First-principles data

HSEsol run on BaSrTlTaO6 in F-43m finished: cell volume per atom = 14.2 A^3/atom